{"compound": "RuW2", "space_group": "P4/mmm", "system": "constrained to the Ta2Ru lattice", "method": "r2SCAN+SOC", "calculated band gap [eV]": 0.00}